Relaxed structures from a DFT study of the reaction O-InEt2* + H2O → O-InEt(OH)* + C2H6 (co-reactant's ligand exchange; following O-H* + InEt3 → O-InEt2* + C2H6; the grafted In is bonded to two O of the surface) on amorphous InGaZnO4 with 6.9 OH per nm²

They can include metastable forms, forms that only their symmetry keeps from distorting, and reference structures, such as a clean host or a free molecule. Many lattices were held, and may come from another functional. Learned potentials proposed many of the starting structures, and made any amorphous part.

A slab (4 C, 12 Ga, 23 H, 13 In, 55 O and 12 Zn atoms), relaxed in r2SCAN+rVV10 with the first 49 atoms held:
119
Lattice="10.829 0 0 0.3179 10.7511 0 0 0 30" pbc="T T F"
H 6.159 1.301 6.038
H 9.985 6.903 6
O 6.706 1.677 6.732
H 1.832 8.44 6.737
O 10.09 6.826 6.95
O 8.868 9.608 7.05
H 6.772 5.285 7.134
O 2.513 8.651 7.381
H 3.297 10.146 7.561
Zn 3.717 7.121 7.902
Zn 6.086 3.032 8.03
O 6.423 4.947 7.963
O 2.601 5.678 8.016
In 7.698 0.346 8.124
Zn 0.766 6.134 8.088
Ga 9.493 8.29 8.071
O 3.888 10.652 8.162
O 5.386 7.717 8.442
O 4.489 2.702 9.114
O 0.259 7.92 9.051
O 1.716 3.176 9.243
Zn 1.709 9.127 9.236
Ga 4.83 9.322 9.173
O 7.258 2.042 9.269
In 2.622 1.39 9.402
H 9.552 5.044 9.396
O 10.501 5.272 9.447
O 8.415 7.617 9.45
O 6.345 10.305 9.376
In 3.377 4.463 9.578
In 6.727 6.307 9.645
O 9.246 10.39 9.787
O 0.994 0.127 9.881
O 3.435 8.628 10.243
In 5.629 1.426 10.6
O 8.09 4.944 10.619
O 4.987 5.459 10.582
Ga 10.218 0.599 10.681
O 9.913 2.411 10.734
Zn 8.079 2.971 10.749
In 10.23 7.105 10.838
In 7.68 9.351 10.783
In 0.573 3.853 10.89
O 3.678 0.929 11.12
O 2.184 5.177 11.183
Zn 4.381 7.154 11.381
O 6.286 7.765 11.385
O 6.467 2.804 11.964
Zn 2.419 8.978 11.968
O 0.565 8.507 11.886
O 6.582 0.07 11.984
O 1.534 2.313 12.093
O 10.399 5.541 12.214
Zn 5.665 4.573 12.299
Ga 8.676 4.975 12.441
O 9.954 0.348 12.534
O 8.766 8.318 12.457
Ga 2.896 1.195 12.876
O 3.298 7.321 12.912
Ga 7.112 7.543 13.085
Ga 10.284 9.339 13.101
O 8.906 3.289 13.2
O 7.175 5.71 13.229
In 2.286 5.442 13.273
O 3.029 10.11 13.344
In 10.774 2.18 13.46
In 6.547 1.26 13.609
O 4.253 4.616 13.666
O 4.456 1.645 13.895
O 6.004 8.474 14.217
Zn 4.092 8.617 14.167
O 0.96 4.066 14.407
O 1.658 1.376 14.506
Ga 4.721 3.245 14.776
O 1.221 6.634 14.818
O 10.813 9.627 14.856
O 6.6 2.942 15.03
Ga 8.401 3.356 15.006
O 7.436 0.038 15.094
Zn 1.901 10.321 15.217
H 1.791 7.271 15.302
O 9.743 2.123 15.461
O 9.116 4.968 15.521
O 8.405 7.913 15.497
Ga 7.039 9.173 15.59
Ga 0.212 5.272 15.691
Zn 9.242 0.321 15.77
O 2.905 8.685 15.755
In 1.487 2.597 16.166
O 3.638 3.202 16.307
Zn 10.274 8.414 16.256
Ga 8.442 6.371 16.524
H 3.382 8.757 16.592
H 3.673 4.017 16.824
O 1.417 0.668 17.043
O 0.912 4.309 17.147
O 10.28 6.668 17.057
O 6.084 9.011 17.138
O 9.956 10.031 17.391
H 0.654 0.421 17.584
O 7.063 6.099 17.63
H 5.954 9.843 17.604
H 6.579 6.936 17.713
H 2.429 7.036 17.807
H 8.922 3.598 17.976
H 9.286 9.969 18.078
In 0.435 5.633 18.797
H 3.6 5.012 18.869
C 2.281 6.761 18.858
H 9.959 2.647 19.022
C 9.165 3.4 19.024
H 4.422 6.521 19.244
C 3.482 5.974 19.381
H 2.146 7.692 19.416
H 8.277 2.95 19.484
C 9.583 4.672 19.759
H 8.766 5.4 19.76
H 3.389 5.75 20.447
H 9.83 4.462 20.804

A slab (2 C, 12 Ga, 19 H, 13 In, 56 O and 12 Zn atoms), relaxed in r2SCAN+rVV10 with the first 49 atoms held:
114
Lattice="10.829 0 0 0.3179 10.7511 0 0 0 30" pbc="T T F"
H 6.159 1.301 6.038
H 9.985 6.903 6
O 6.706 1.677 6.732
H 1.831 8.44 6.737
O 10.09 6.826 6.95
O 8.868 9.608 7.05
H 6.772 5.285 7.134
O 2.513 8.651 7.381
H 3.297 10.146 7.561
Zn 3.717 7.121 7.902
Zn 6.086 3.032 8.03
O 6.423 4.947 7.963
O 2.601 5.678 8.016
In 7.698 0.346 8.124
Zn 0.766 6.134 8.088
Ga 9.493 8.29 8.071
O 3.888 10.652 8.162
O 5.386 7.717 8.442
O 4.489 2.702 9.114
O 0.259 7.92 9.051
O 1.716 3.176 9.243
Zn 1.709 9.127 9.236
Ga 4.83 9.322 9.173
O 7.258 2.042 9.269
In 2.622 1.39 9.402
H 9.552 5.044 9.396
O 10.501 5.272 9.447
O 6.345 10.305 9.376
O 8.415 7.617 9.45
In 3.377 4.463 9.578
In 6.727 6.307 9.645
O 9.246 10.389 9.787
O 0.994 0.127 9.881
O 3.435 8.629 10.243
In 5.629 1.426 10.6
O 8.09 4.944 10.619
O 4.987 5.459 10.582
Ga 10.218 0.599 10.681
O 9.913 2.411 10.734
Zn 8.079 2.971 10.749
In 10.23 7.105 10.838
In 7.68 9.351 10.783
In 0.573 3.853 10.89
O 3.678 0.929 11.12
O 2.184 5.177 11.183
Zn 4.381 7.154 11.381
O 6.287 7.765 11.385
O 6.467 2.804 11.964
Zn 2.419 8.977 11.968
O 0.559 8.519 11.88
O 6.569 0.065 11.981
O 1.533 2.303 12.095
O 10.396 5.536 12.209
Zn 5.669 4.576 12.293
Ga 8.67 4.981 12.439
O 9.941 0.351 12.528
O 8.757 8.322 12.458
Ga 2.897 1.181 12.881
O 3.303 7.318 12.908
Ga 7.101 7.553 13.1
Ga 10.273 9.343 13.097
O 8.908 3.298 13.204
O 7.17 5.717 13.229
In 2.295 5.441 13.257
O 3.046 10.097 13.353
In 10.769 2.163 13.456
In 6.538 1.261 13.603
O 4.256 4.622 13.66
O 4.452 1.649 13.906
Zn 4.069 8.583 14.209
O 5.992 8.467 14.265
O 0.968 4.042 14.395
O 1.658 1.365 14.512
O 1.132 6.641 14.686
Ga 4.722 3.255 14.774
O 10.794 9.667 14.845
O 6.598 2.95 15.031
Ga 8.397 3.362 15.005
O 7.449 0.036 15.052
H 1.684 7.341 15.119
Zn 1.889 10.325 15.244
O 8.43 7.889 15.446
O 9.748 2.145 15.471
O 9.114 4.975 15.532
Ga 0.193 5.282 15.609
Ga 7.088 9.17 15.594
O 2.756 8.619 15.678
Zn 9.234 0.346 15.777
In 1.498 2.631 16.146
Zn 10.277 8.458 16.237
O 3.634 3.256 16.305
Ga 8.471 6.391 16.53
H 2.815 8.22 16.573
H 3.639 4.107 16.766
O 10.327 6.712 17.025
O 1.385 0.724 17.055
O 0.923 4.382 17.109
O 6.481 9.032 17.308
O 9.85 10.026 17.395
H 0.651 0.503 17.643
H 5.824 9.691 17.553
O 7.168 6.139 17.722
H 6.704 6.989 17.813
H 9.067 9.904 17.946
O 2.422 7.077 17.952
In 0.823 5.932 18.542
H 2.997 7.322 18.684
H 9.696 3.677 19.643
H 8.725 5.148 19.636
C 9.483 4.595 20.198
C 10.747 5.421 20.428
H 0.661 4.875 21.015
H 10.533 6.352 20.959
H 9.032 4.302 21.153

A slab (2 C, 12 Ga, 19 H, 13 In, 56 O and 12 Zn atoms), relaxed in r2SCAN+rVV10 with the first 49 atoms held:
114
Lattice="10.829 0 0 0.3179 10.7511 0 0 0 30" pbc="T T F"
H 6.159 1.301 6.038
H 9.985 6.903 6
O 6.706 1.677 6.732
H 1.831 8.44 6.737
O 10.09 6.826 6.95
O 8.868 9.608 7.05
H 6.772 5.285 7.134
O 2.513 8.651 7.381
H 3.297 10.146 7.561
Zn 3.717 7.121 7.902
Zn 6.086 3.032 8.03
O 6.423 4.947 7.963
O 2.601 5.678 8.016
In 7.698 0.346 8.124
Zn 0.766 6.134 8.088
Ga 9.493 8.29 8.071
O 3.888 10.652 8.162
O 5.386 7.717 8.442
O 4.489 2.702 9.114
O 0.259 7.92 9.051
O 1.716 3.176 9.243
Zn 1.709 9.127 9.236
Ga 4.83 9.322 9.173
O 7.258 2.042 9.269
In 2.622 1.39 9.402
H 9.552 5.044 9.396
O 10.501 5.272 9.447
O 6.345 10.305 9.376
O 8.415 7.617 9.45
In 3.377 4.463 9.578
In 6.727 6.307 9.645
O 9.246 10.389 9.787
O 0.994 0.127 9.881
O 3.435 8.629 10.243
In 5.629 1.426 10.6
O 8.09 4.944 10.619
O 4.987 5.459 10.582
Ga 10.218 0.599 10.681
O 9.913 2.411 10.734
Zn 8.079 2.971 10.749
In 10.23 7.105 10.838
In 7.68 9.351 10.783
In 0.573 3.853 10.89
O 3.678 0.929 11.12
O 2.184 5.177 11.183
Zn 4.381 7.154 11.381
O 6.287 7.765 11.385
O 6.467 2.804 11.964
Zn 2.419 8.977 11.968
O 0.559 8.518 11.881
O 6.568 0.064 11.981
O 1.532 2.302 12.095
O 10.396 5.536 12.208
Zn 5.67 4.576 12.292
Ga 8.671 4.982 12.439
O 9.941 0.35 12.528
O 8.757 8.322 12.459
Ga 2.897 1.181 12.88
O 3.303 7.318 12.909
Ga 7.1 7.554 13.099
Ga 10.273 9.342 13.099
O 8.909 3.297 13.201
O 7.171 5.717 13.229
In 2.296 5.442 13.256
O 3.047 10.097 13.352
In 10.769 2.161 13.456
In 6.537 1.259 13.603
O 4.257 4.623 13.66
O 4.451 1.651 13.906
Zn 4.068 8.583 14.21
O 5.991 8.467 14.264
O 0.972 4.042 14.392
O 1.658 1.364 14.513
O 1.128 6.643 14.687
Ga 4.726 3.256 14.773
O 10.793 9.666 14.848
O 6.599 2.949 15.03
Ga 8.397 3.362 15.002
O 7.447 0.036 15.053
H 1.68 7.343 15.121
Zn 1.888 10.326 15.246
O 8.432 7.892 15.45
O 9.746 2.145 15.469
O 9.116 4.977 15.523
Ga 0.192 5.28 15.604
Ga 7.085 9.17 15.595
O 2.756 8.622 15.679
Zn 9.232 0.347 15.778
In 1.504 2.633 16.145
Zn 10.274 8.459 16.244
O 3.639 3.255 16.306
Ga 8.463 6.388 16.524
H 2.802 8.226 16.577
H 3.647 4.103 16.77
O 10.315 6.71 17.033
O 1.39 0.728 17.057
O 0.926 4.385 17.103
O 6.474 9.029 17.307
O 9.85 10.031 17.398
H 5.804 9.678 17.545
H 0.658 0.511 17.65
O 7.146 6.113 17.693
H 6.683 6.96 17.798
O 2.374 7.128 17.964
H 9.069 9.912 17.952
In 0.805 5.93 18.54
H 2.943 7.377 18.7
H 10.613 3.214 19.859
C 10.936 5.283 20.473
H 9.881 5.562 20.523
H 1.351 3.491 20.608
C 0.297 3.777 20.642
H 0.633 5.848 21.245
H 10.728 3.438 21.605

A slab (2 C, 12 Ga, 19 H, 13 In, 56 O and 12 Zn atoms), relaxed in r2SCAN+rVV10 with the first 49 atoms held:
114
Lattice="10.829 0 0 0.3179 10.7511 0 0 0 30" pbc="T T F"
H 6.159 1.301 6.038
H 9.985 6.903 6
O 6.706 1.677 6.732
H 1.831 8.44 6.737
O 10.09 6.826 6.95
O 8.868 9.608 7.05
H 6.772 5.285 7.134
O 2.513 8.651 7.381
H 3.297 10.146 7.561
Zn 3.717 7.121 7.902
Zn 6.086 3.032 8.03
O 6.423 4.947 7.963
O 2.601 5.678 8.016
In 7.698 0.346 8.124
Zn 0.766 6.134 8.088
Ga 9.493 8.29 8.071
O 3.888 10.652 8.162
O 5.386 7.717 8.442
O 4.489 2.702 9.114
O 0.259 7.92 9.051
O 1.716 3.176 9.243
Zn 1.709 9.127 9.236
Ga 4.83 9.322 9.173
O 7.258 2.042 9.269
In 2.622 1.39 9.402
H 9.552 5.044 9.396
O 10.501 5.272 9.447
O 6.345 10.305 9.376
O 8.415 7.617 9.45
In 3.377 4.463 9.578
In 6.727 6.307 9.645
O 9.246 10.389 9.787
O 0.994 0.127 9.881
O 3.435 8.629 10.243
In 5.629 1.426 10.6
O 8.09 4.944 10.619
O 4.987 5.459 10.582
Ga 10.218 0.599 10.681
O 9.913 2.411 10.734
Zn 8.079 2.971 10.749
In 10.23 7.105 10.838
In 7.68 9.351 10.783
In 0.573 3.853 10.89
O 3.678 0.929 11.12
O 2.184 5.177 11.183
Zn 4.381 7.154 11.381
O 6.287 7.765 11.385
O 6.467 2.804 11.964
Zn 2.419 8.977 11.968
O 0.56 8.518 11.88
O 6.568 0.065 11.981
O 1.532 2.301 12.094
O 10.396 5.536 12.209
Zn 5.669 4.576 12.292
Ga 8.671 4.982 12.439
O 9.939 0.35 12.527
O 8.757 8.322 12.457
Ga 2.896 1.181 12.881
O 3.303 7.318 12.908
Ga 7.1 7.554 13.1
Ga 10.273 9.342 13.097
O 8.907 3.296 13.2
O 7.17 5.717 13.228
In 2.297 5.443 13.256
O 3.047 10.097 13.352
In 10.768 2.161 13.453
In 6.536 1.261 13.602
O 4.257 4.624 13.66
O 4.45 1.652 13.906
Zn 4.068 8.582 14.21
O 5.991 8.468 14.264
O 0.972 4.041 14.394
O 1.655 1.362 14.511
O 1.126 6.641 14.684
Ga 4.723 3.257 14.775
O 10.792 9.665 14.845
O 6.597 2.95 15.029
Ga 8.396 3.361 15.002
O 7.448 0.037 15.051
H 1.679 7.342 15.118
Zn 1.888 10.323 15.245
O 8.43 7.89 15.444
O 9.747 2.145 15.468
O 9.114 4.978 15.518
Ga 0.189 5.279 15.601
Ga 7.086 9.171 15.594
O 2.752 8.617 15.675
Zn 9.234 0.346 15.774
In 1.497 2.63 16.143
Zn 10.273 8.458 16.239
O 3.631 3.26 16.305
Ga 8.462 6.388 16.521
H 2.806 8.208 16.568
H 3.638 4.111 16.765
O 10.318 6.71 17.028
O 1.384 0.725 17.055
O 0.912 4.38 17.106
O 6.484 9.03 17.309
O 9.846 10.026 17.394
H 0.65 0.507 17.645
H 5.826 9.686 17.556
O 7.146 6.111 17.69
H 6.686 6.96 17.8
O 2.429 7.073 17.923
H 9.061 9.906 17.942
In 0.82 5.933 18.526
H 3.012 7.311 18.65
H 10.253 4.785 20.491
C 0.204 5.548 20.555
H 10.56 6.462 20.923
H 1.826 4.189 21.101
C 1.35 5.105 21.461
H 2.13 5.867 21.538
H 0.993 4.906 22.477

A slab (2 C, 12 Ga, 19 H, 13 In, 56 O and 12 Zn atoms), relaxed in r2SCAN+rVV10 with the first 49 atoms held:
114
Lattice="10.829 0 0 0.3179 10.7511 0 0 0 30" pbc="T T F"
H 6.159 1.301 6.038
H 9.985 6.903 6
O 6.706 1.677 6.732
H 1.832 8.44 6.737
O 10.09 6.826 6.95
O 8.868 9.608 7.05
H 6.772 5.285 7.134
O 2.513 8.651 7.381
H 3.297 10.146 7.561
Zn 3.717 7.121 7.902
Zn 6.086 3.032 8.03
O 6.423 4.947 7.963
O 2.601 5.678 8.016
In 7.698 0.346 8.124
Zn 0.766 6.134 8.088
Ga 9.493 8.29 8.071
O 3.888 10.652 8.162
O 5.386 7.717 8.442
O 4.489 2.702 9.114
O 0.259 7.92 9.051
O 1.716 3.176 9.243
Zn 1.709 9.127 9.236
Ga 4.83 9.322 9.173
O 7.258 2.042 9.269
In 2.622 1.39 9.402
H 9.552 5.044 9.396
O 10.501 5.272 9.447
O 8.415 7.617 9.45
O 6.345 10.305 9.376
In 3.377 4.463 9.578
In 6.727 6.307 9.645
O 9.246 10.39 9.787
O 0.994 0.127 9.881
O 3.435 8.628 10.243
In 5.629 1.426 10.6
O 8.09 4.944 10.619
O 4.987 5.459 10.582
Ga 10.218 0.599 10.681
O 9.913 2.411 10.734
Zn 8.079 2.971 10.749
In 10.23 7.105 10.838
In 7.68 9.351 10.783
In 0.573 3.853 10.89
O 3.678 0.929 11.12
O 2.184 5.177 11.183
Zn 4.381 7.154 11.381
O 6.286 7.765 11.385
O 6.467 2.804 11.964
Zn 2.419 8.978 11.968
O 0.552 8.521 11.883
O 6.559 0.056 11.985
O 1.544 2.339 12.117
O 10.402 5.539 12.206
Zn 5.663 4.562 12.297
Ga 8.679 4.984 12.438
O 9.959 0.34 12.538
O 8.751 8.313 12.497
Ga 2.894 1.196 12.894
O 3.316 7.327 12.908
Ga 7.084 7.544 13.062
Ga 10.282 9.333 13.128
O 8.913 3.301 13.192
O 7.177 5.714 13.231
In 2.316 5.428 13.27
O 3.033 10.113 13.335
In 10.764 2.174 13.455
In 6.534 1.246 13.613
O 4.295 4.648 13.706
O 4.448 1.68 13.91
Zn 4.075 8.628 14.182
O 5.992 8.357 14.28
O 1.62 1.344 14.516
O 0.959 4.069 14.457
O 1.213 6.641 14.673
Ga 4.754 3.269 14.825
O 10.729 9.565 14.909
O 6.628 2.889 15.033
Ga 8.416 3.391 14.998
O 7.755 10.705 15.03
H 1.72 7.298 15.193
Zn 1.842 10.303 15.261
O 9.721 2.124 15.455
O 9.074 5.061 15.484
H 5.747 5.962 15.481
Zn 9.209 0.313 15.743
Ga 0.188 5.361 15.659
Ga 6.896 9.206 15.672
O 2.887 8.704 15.755
O 8.187 7.915 16.032
In 1.409 2.607 16.157
O 3.585 3.224 16.306
O 6.133 5.603 16.292
Ga 7.868 6.15 16.422
Zn 10.096 8.417 16.407
H 3.431 8.831 16.547
H 3.7 4.009 16.858
O 5.632 9.506 16.949
O 10.698 6.747 17.006
O 1.353 0.689 17.065
H 5.494 10.45 17.085
O 0.632 4.227 17.18
O 9.875 10.112 17.441
H 0.579 0.449 17.595
H 9.147 10.088 18.069
O 8.365 5.654 18.194
In 10.532 5.476 18.588
H 7.641 5.296 18.716
H 1.478 3.527 20.424
H 2.276 5.09 20.554
C 10.93 5.203 20.679
C 1.433 4.499 20.922
H 10.092 4.624 21.076
H 10.897 6.185 21.158
H 1.598 4.328 21.991

A slab (2 C, 12 Ga, 19 H, 13 In, 56 O and 12 Zn atoms), relaxed in r2SCAN+rVV10 with the first 49 atoms held:
114
Lattice="10.829 0 0 0.3179 10.7511 0 0 0 30" pbc="T T F"
H 6.159 1.301 6.038
H 9.985 6.903 6
O 6.706 1.677 6.732
H 1.832 8.44 6.737
O 10.09 6.826 6.95
O 8.868 9.609 7.05
H 6.772 5.285 7.134
O 2.513 8.651 7.381
H 3.297 10.146 7.561
Zn 3.717 7.121 7.902
Zn 6.086 3.032 8.03
O 6.423 4.947 7.963
O 2.601 5.678 8.016
In 7.698 0.346 8.124
Zn 0.766 6.134 8.088
Ga 9.493 8.29 8.071
O 3.888 10.652 8.162
O 5.386 7.717 8.442
O 4.489 2.702 9.114
O 0.259 7.92 9.051
O 1.716 3.176 9.243
Zn 1.709 9.127 9.236
Ga 4.83 9.322 9.173
O 7.258 2.042 9.269
In 2.622 1.39 9.402
H 9.552 5.044 9.396
O 10.501 5.272 9.447
O 8.415 7.617 9.45
O 6.345 10.305 9.376
In 3.377 4.463 9.578
In 6.727 6.307 9.645
O 9.246 10.39 9.787
O 0.994 0.127 9.881
O 3.435 8.629 10.243
In 5.629 1.426 10.6
O 8.09 4.944 10.619
O 4.987 5.459 10.582
Ga 10.218 0.599 10.681
O 9.913 2.411 10.734
Zn 8.079 2.971 10.749
In 10.23 7.105 10.838
In 7.68 9.351 10.783
In 0.573 3.853 10.89
O 3.678 0.929 11.12
O 2.184 5.177 11.183
Zn 4.381 7.155 11.381
O 6.287 7.765 11.385
O 6.467 2.804 11.964
Zn 2.419 8.978 11.968
O 0.564 8.5 11.898
O 6.615 0.093 11.99
O 1.55 2.319 12.195
O 10.382 5.508 12.201
Zn 5.672 4.579 12.301
O 9.99 0.342 12.537
Ga 8.674 4.911 12.527
O 8.759 8.303 12.477
Ga 2.956 1.221 12.879
O 3.308 7.341 12.908
Ga 7.097 7.526 13.061
Ga 10.253 9.333 13.091
O 7.148 5.709 13.207
O 8.843 3.23 13.315
In 2.311 5.439 13.281
O 3.065 10.128 13.296
In 10.752 2.204 13.493
In 6.672 1.381 13.579
O 4.261 4.621 13.67
O 4.493 1.664 13.884
O 6.036 8.452 14.221
Zn 4.136 8.594 14.16
O 0.999 4.118 14.436
O 1.647 1.275 14.687
Ga 4.763 3.258 14.785
O 1.346 6.669 14.831
O 10.794 9.583 14.848
Zn 1.879 10.144 14.924
O 7.505 0.098 15.026
O 6.611 3.008 15.023
O 9.151 5.166 15.246
Ga 8.451 3.404 15.297
O 9.878 2.133 15.449
H 1.9 7.283 15.351
Ga 6.919 9.347 15.587
Zn 9.275 0.359 15.72
Ga 0.213 5.431 15.716
O 2.977 8.759 15.771
O 8.265 8.155 15.924
In 1.504 2.715 16.11
O 3.657 3.203 16.319
Zn 10.256 8.518 16.404
Ga 8.498 6.417 16.479
H 3.601 9.048 16.46
O 5.582 9.628 16.808
H 3.757 3.964 16.902
O 10.284 6.735 16.988
O 0.795 4.364 17.148
H 5.581 10.542 17.112
O 8.43 3.314 17.288
O 10.181 10.238 17.401
O 7.184 5.713 17.522
H 7.766 3.938 17.638
H 0.241 0.916 17.797
O 0.693 1.773 17.921
H 6.595 6.39 17.868
H 9.555 10.222 18.133
In 10.257 3.436 18.415
H 10.402 6.229 19.908
C 9.906 4.163 20.413
H 8.827 4.307 20.508
H 0.922 5.319 20.565
C 10.671 5.465 20.643
H 10.2 3.387 21.124
H 10.466 5.87 21.641

A slab (2 C, 12 Ga, 19 H, 13 In, 56 O and 12 Zn atoms), relaxed in r2SCAN+rVV10 with the first 49 atoms held:
114
Lattice="10.829 0 0 0.3179 10.7511 0 0 0 30" pbc="T T F"
H 6.159 1.301 6.038
H 9.985 6.903 6
O 6.706 1.677 6.732
H 1.832 8.44 6.737
O 10.09 6.826 6.95
O 8.868 9.609 7.05
H 6.772 5.285 7.134
O 2.513 8.651 7.381
H 3.297 10.146 7.561
Zn 3.717 7.121 7.902
Zn 6.086 3.032 8.03
O 6.423 4.947 7.963
O 2.601 5.678 8.016
In 7.698 0.346 8.124
Zn 0.766 6.134 8.088
Ga 9.493 8.29 8.071
O 3.888 10.652 8.162
O 5.386 7.717 8.442
O 4.489 2.702 9.114
O 0.259 7.92 9.051
O 1.716 3.176 9.243
Zn 1.709 9.127 9.236
Ga 4.83 9.322 9.173
O 7.258 2.042 9.269
In 2.622 1.39 9.402
H 9.552 5.044 9.396
O 10.501 5.272 9.447
O 8.415 7.617 9.45
O 6.345 10.305 9.376
In 3.377 4.463 9.578
In 6.727 6.307 9.645
O 9.246 10.39 9.787
O 0.994 0.127 9.881
O 3.435 8.629 10.243
In 5.629 1.426 10.6
O 8.09 4.944 10.619
O 4.987 5.459 10.582
Ga 10.218 0.599 10.681
O 9.913 2.411 10.734
Zn 8.079 2.971 10.749
In 10.23 7.105 10.838
In 7.68 9.351 10.783
In 0.573 3.853 10.89
O 3.678 0.929 11.12
O 2.184 5.177 11.183
Zn 4.381 7.155 11.381
O 6.287 7.765 11.385
O 6.467 2.804 11.964
Zn 2.419 8.978 11.968
O 0.552 8.521 11.884
O 6.559 0.056 11.986
O 1.544 2.34 12.118
O 10.401 5.538 12.205
Zn 5.662 4.561 12.298
Ga 8.678 4.984 12.438
O 9.96 0.339 12.539
O 8.752 8.312 12.497
Ga 2.894 1.196 12.895
O 3.316 7.328 12.907
Ga 7.084 7.545 13.063
Ga 10.282 9.332 13.129
O 8.914 3.302 13.194
O 7.177 5.715 13.231
In 2.316 5.429 13.271
O 3.032 10.114 13.335
In 10.765 2.174 13.458
In 6.532 1.246 13.614
O 4.295 4.65 13.708
O 4.447 1.681 13.911
Zn 4.075 8.629 14.182
O 5.992 8.357 14.28
O 1.62 1.343 14.518
O 0.96 4.069 14.459
O 1.209 6.642 14.674
Ga 4.754 3.271 14.827
O 10.726 9.565 14.911
O 6.628 2.89 15.034
Ga 8.416 3.393 15
O 7.75 10.704 15.031
H 1.716 7.3 15.192
Zn 1.838 10.303 15.265
O 9.72 2.125 15.457
O 9.073 5.063 15.486
H 5.749 5.959 15.475
Zn 9.205 0.314 15.737
Ga 0.188 5.361 15.662
Ga 6.894 9.206 15.676
O 2.884 8.703 15.754
O 8.186 7.917 16.037
In 1.41 2.607 16.16
O 3.586 3.224 16.308
O 6.131 5.604 16.29
Ga 7.867 6.152 16.424
Zn 10.094 8.42 16.415
H 3.426 8.828 16.547
H 3.703 4.006 16.863
O 5.626 9.506 16.949
O 10.698 6.749 17.011
O 1.353 0.688 17.07
H 5.488 10.45 17.085
O 0.633 4.229 17.182
O 9.877 10.12 17.439
H 0.571 0.449 17.59
H 9.155 10.102 18.075
O 8.361 5.659 18.198
In 10.529 5.476 18.59
H 7.638 5.299 18.72
H 1.514 3.516 20.349
H 2.281 5.087 20.545
C 10.934 5.152 20.673
C 1.451 4.465 20.887
H 10.108 4.542 21.05
H 10.883 6.114 21.187
H 1.618 4.253 21.949

A slab (2 C, 12 Ga, 19 H, 13 In, 56 O and 12 Zn atoms), relaxed in r2SCAN+rVV10 with the first 49 atoms held:
114
Lattice="10.829 0 0 0.3179 10.7511 0 0 0 30" pbc="T T F"
H 6.159 1.301 6.038
H 9.985 6.903 6
O 6.706 1.677 6.732
H 1.832 8.44 6.737
O 10.09 6.826 6.95
O 8.868 9.608 7.05
H 6.772 5.285 7.134
O 2.513 8.651 7.381
H 3.297 10.146 7.561
Zn 3.717 7.121 7.902
Zn 6.086 3.032 8.03
O 6.423 4.947 7.963
O 2.601 5.678 8.016
In 7.698 0.346 8.124
Zn 0.766 6.134 8.088
Ga 9.493 8.29 8.071
O 3.888 10.652 8.162
O 5.386 7.717 8.442
O 4.489 2.702 9.114
O 0.259 7.92 9.051
O 1.716 3.176 9.243
Zn 1.709 9.127 9.236
Ga 4.83 9.322 9.173
O 7.258 2.042 9.269
In 2.622 1.39 9.402
H 9.552 5.044 9.396
O 10.501 5.272 9.447
O 8.415 7.617 9.45
O 6.345 10.305 9.376
In 3.377 4.463 9.578
In 6.727 6.307 9.645
O 9.246 10.39 9.787
O 0.994 0.127 9.881
O 3.435 8.628 10.243
In 5.629 1.426 10.6
O 8.09 4.944 10.619
O 4.987 5.459 10.582
Ga 10.218 0.599 10.681
O 9.913 2.411 10.734
Zn 8.079 2.971 10.749
In 10.23 7.105 10.838
In 7.68 9.351 10.783
In 0.573 3.853 10.89
O 3.678 0.929 11.12
O 2.184 5.177 11.183
Zn 4.381 7.154 11.381
O 6.286 7.765 11.385
O 6.467 2.804 11.964
Zn 2.419 8.978 11.968
O 0.582 8.472 11.921
O 6.596 0.087 11.969
O 1.533 2.327 12.103
O 10.384 5.519 12.216
Zn 5.669 4.588 12.291
Ga 8.653 4.971 12.443
O 8.793 8.328 12.383
O 9.999 0.317 12.548
Ga 2.894 1.218 12.863
O 3.307 7.336 12.915
Ga 10.287 9.299 13.135
O 8.882 3.255 13.183
In 2.306 5.454 13.244
O 7.14 5.712 13.204
Ga 7.151 7.577 13.169
O 2.958 10.152 13.34
In 10.756 2.165 13.446
In 6.542 1.293 13.576
O 4.243 4.615 13.662
O 4.446 1.644 13.901
O 5.917 8.656 14.139
Zn 4.04 8.672 14.153
O 0.941 4.071 14.4
O 1.662 1.441 14.537
O 1.173 6.664 14.667
Ga 4.699 3.247 14.775
O 10.797 9.611 14.917
O 7.487 0.106 15.025
O 6.573 2.956 15.045
Ga 8.378 3.327 14.989
O 8.188 7.816 14.977
H 1.709 7.372 15.094
Zn 1.856 10.399 15.159
O 9.076 4.971 15.403
O 9.751 2.148 15.49
Ga 10.958 5.352 15.527
Ga 7.077 9.24 15.455
O 2.753 8.715 15.667
Zn 9.267 0.317 15.775
In 1.424 2.721 16.154
Ga 8.341 6.471 16.2
O 3.593 3.25 16.305
H 2.895 8.496 16.596
Zn 10.794 8.581 16.604
H 3.676 4.064 16.816
O 10.112 6.778 16.823
O 1.281 0.838 17.11
O 0.901 4.561 17.094
O 6.72 9.08 17.248
O 7.095 6.18 17.458
O 9.789 10.059 17.458
H 6.247 9.842 17.597
H 0.512 0.689 17.676
H 6.689 7.04 17.651
H 8.925 9.781 17.793
O 1.372 7.882 17.977
In 0.372 6.04 18.479
H 1.56 8.491 18.699
H 8.476 5.017 19.713
H 9.563 3.633 19.77
C 9.289 4.558 20.283
C 10.486 5.496 20.432
H 0.478 5.03 20.982
H 10.22 6.419 20.953
H 8.89 4.281 21.265
